Formula & System & Method & Remark & Electron affinity χ referenced to the bulk CBM on the side with the higher vacuum level [eV] & Electron affinity (EA) based on the bulk conduction band edge, on the side where the vacuum level is lower [eV] \\
\hline
unsupported 7-cation-layer (010) slab cleaved from ferroelectric o-HfO2 (Pca21) & polar axis along c, clean surfaces & r2SCAN+rVV10 & not checked against measurements; the k-mesh can miss a band edge & 2.80 & 2.59 \\